DFT results

[DFT (r2SCAN)] (2 1 0)-oriented Dion–Jacobson layered perovskite CsBiNb₂O₇ surface, O termination above O, O, Nb and CsBiO: filled surface states above valence top = 0.36 eV, tensile surface stress averaged over directions = 0.0 N/m
[hybrid DFT (HSE06)] Mn3Fe4V6O24 (P-1), (010) surface, ending in O (out of FeO3) over FeO2 (out of FeO3) and V, from the bulk band edges: electron affinity = 4.8 eV
[hybrid DFT (HSE06)] cuprite Cu₂O, Na_Cu–N_O pair: binding energy (positive if they attract) (N_O(0) + Na_Cu(0) → N_O–Na_Cu(0)) = -0.33 eV, binding energy (positive if they attract) (N_O(-1) + Na_Cu(0) → N_O–Na_Cu(-1)) = -0.89 eV
[DFT (r2SCAN)] BaRhIrO6 (P312), (10-10) surface, ending in half a plane of BaO2 over Ir: work function = 4.2 eV